First-principles data

At the r2SCAN level, Nb<sub>12</sub>InSi<sub>4</sub>C<sub>6</sub>Bi in P-6 shows a magnetic moment of 0.00 μB/atom.
According to r2SCAN, Cu<sub>2</sub>CdHfS<sub>4</sub> in P-42m has a magnetic moment of 0.00 μB/atom.
According to r2SCAN, BiHf<sub>7</sub>O<sub>16</sub> in P1 has a magnetic moment of 0.00 μB/atom.
According to r2SCAN, HfZr<sub>3</sub>Si<sub>5</sub>Se in Cmcm has a magnetic moment of 0.00 μB/atom.
According to r2SCAN, Li2Au in Fm-3m has a magnetic moment of 0.00 μB/atom.
At the r2SCAN level, Sc<sub>2</sub>Hf<sub>4</sub>ZrNbN<sub>8</sub> in P4/mmm shows a magnetic moment of 0.00 μB/atom.
According to r2SCAN, Tl2Mg4Cd2Te7 in I-4m2 has a magnetic moment of 0.00 μB/atom.
According to HSE06, Cu<sub>5</sub>In<sub>2</sub>Al<sub>3</sub>O<sub>10</sub> in Cmcm has a magnetic moment of 0.00 μB/atom.
According to r2SCAN, Co3Pt4 in R-3m has a magnetic moment of 0.00 μB/atom.
According to HSE06, LiTa<sub>3</sub>O<sub>8</sub> in P2<sub>1</sub>/c has a magnetic moment of 0.00 μB/atom.
At the r²SCAN+rVV10 level, Hf4Nb4TlGe8Sb4Te4 in Cmmm shows a magnetic moment of 0.00 μB/atom.
At the r2SCAN level, Mg<sub>31</sub>Zn<sub>8</sub>GeO<sub>40</sub> in P4/m shows a magnetic moment of 0.00 μB/atom.
At the r2SCAN level, RbBaZrNbO<sub>6</sub> in F-43m shows a magnetic moment of 0.00 μB/atom.
According to r2SCAN, Ni<sub>2</sub>GaGe<sub>3</sub> in R3m has a magnetic moment of 0.00 μB/atom.
According to r2SCAN, Ta<sub>2</sub>Pt<sub>2</sub>C in P-3m1 has a magnetic moment of 0.00 μB/atom.
At the r²SCAN+rVV10 level, IST in P-3m1 shows a magnetic moment of 0.00 μB/atom.
According to r2SCAN, NaNb<sub>9</sub>W<sub>4</sub>S<sub>2</sub> in P4/mmm has a magnetic moment of 0.00 μB/atom.
At the r2SCAN level, CuNi<sub>3</sub>As<sub>8</sub>O<sub>16</sub> in C222 shows a magnetic moment of 0.04 μB/atom.
According to r2SCAN, Hf<sub>2</sub>VMoSi<sub>2</sub> in P-4m2 (remark: the magnetic order is undecided) has a magnetic moment of 0.00 μB/atom.
At the r2SCAN level, BaLaCuZnSi<sub>2</sub> in P3m1 shows a magnetic moment of 0.00 μB/atom.
According to r2SCAN, SiAs<sub>2</sub>O<sub>5</sub> in Cmc2<sub>1</sub> has a magnetic moment of 0.00 μB/atom.
At the r2SCAN level, Hg<sub>3</sub>Nb<sub>13</sub>N<sub>12</sub> in P-6m2 shows a magnetic moment of 0.00 μB/atom.
At the r²SCAN+rVV10 level, NaGdAg8Cd2Sn4Se8S8 in C2 (remark: the magnetic order is undecided) shows a magnetic moment of 0.22 μB/atom.
At the r2SCAN level, Li<sub>2</sub>TlBiMgSe<sub>4</sub> in R3m shows a magnetic moment of 0.00 μB/atom.